compound & theory & remark & E(substitutional Sn) − E(most stable Sn state there) [eV] & relative energy of the substitutional Sn–vacancy pair on Ru sites, referenced to the most stable Sn state there [eV] \\
\hline
Sn diffusion along the (10-11)[1-210] symmetric tilt grain boundary in hcp Ru & r2SCAN meta-GGA & this method missed its lab check & 0.00 & 1.24 \\